DFT results

compound, space group, theory, nearest-neighbour bond length d(Ca–La) [Å], first-neighbor distance r(Ca–Ca) [Å]
Ca5La, P-6m2, r²SCAN, 3.88, 3.92